Formula, Space group, Method, Result
Sc6FeRu5, "Immm, no. 71", r2SCAN, Sc–Ru nearest-neighbor distance 2.73 angstrom; Sc–Fe nearest-neighbor distance 2.80 angstrom
ZrMnSb, "Pnma, no. 62", r2SCAN, Mn–Sb nearest-neighbor distance 2.68 angstrom; Zr–Sb nearest-neighbor distance 2.93 angstrom
FeB4, "Immm, no. 71", r2SCAN, B–B nearest-neighbor distance 1.68 angstrom; Fe–B nearest-neighbor distance 2.03 angstrom
Cs2Zr7CCl18, "R-3, no. 148", r2SCAN+rVV10, Zr–C nearest-neighbor distance 2.25 angstrom; Zr–Cl nearest-neighbor distance 2.54 angstrom; Cs–Cl nearest-neighbor distance 3.57 angstrom
FeZn2Al, "I-4m2, no. 119", r2SCAN, Fe–Zn nearest-neighbor distance 2.60 angstrom; Zn–Al nearest-neighbor distance 2.60 angstrom
CaCo4Sn6, "I-42m, no. 121", r2SCAN, Co–Sn nearest-neighbor distance 2.49 angstrom; Ca–Sn nearest-neighbor distance 3.20 angstrom
CsAgUTe3, "Cmcm, no. 63", r2SCAN+rVV10, Ag–Te nearest-neighbor distance 2.77 angstrom; U–Te nearest-neighbor distance 3.07 angstrom; Cs–Te nearest-neighbor distance 3.80 angstrom
Pd5CuSn2, "Pbam, no. 55", r2SCAN, Pd–Cu nearest-neighbor distance 2.67 angstrom; Pd–Sn nearest-neighbor distance 2.74 angstrom
MgMnRhPt, F-43m, r2SCAN, Mg–Pt nearest-neighbor distance 2.67 angstrom; Mg–Rh nearest-neighbor distance 2.67 angstrom; Mn–Rh nearest-neighbor distance 2.67 angstrom
KPu2O7, "Cmmm, no. 65", r2SCAN, Pu–O nearest-neighbor distance 1.82 angstrom; K–O nearest-neighbor distance 3.13 angstrom
Sr2Rh, "Fm-3m, no. 225", r2SCAN, Sr–Rh nearest-neighbor distance 3.16 angstrom
SrNi4As2, "Cmmm, no. 65", r2SCAN, Ni–As nearest-neighbor distance 2.29 angstrom; Sr–As nearest-neighbor distance 3.27 angstrom
BaTiSe3, "Cc, no. 9", r2SCAN+rVV10, Ti–Se nearest-neighbor distance 2.38 angstrom; Ba–Se nearest-neighbor distance 3.31 angstrom
Y2Au3Ga, "Pmm2, no. 25", r2SCAN, Au–Ga nearest-neighbor distance 2.55 angstrom; Au–Au nearest-neighbor distance 2.74 angstrom; Y–Au nearest-neighbor distance 3.07 angstrom
CsRb2H3, P-3m1, r2SCAN+rVV10, Rb–H nearest-neighbor distance 2.98 angstrom; Cs–H nearest-neighbor distance 3.12 angstrom
Ag3GeS4, Pmn21, r2SCAN, Ge–S nearest-neighbor distance 2.23 angstrom; Ag–S nearest-neighbor distance 2.50 angstrom